Computed values

[r²SCAN+D3] Pd₂ZrSn (space group Fm-3m): formation enthalpy = -0.8 eV per atom
[r²SCAN+rVV10] wurtz-stannite AgCd₂GaS₄: formation enthalpy = -0.7 eV per atom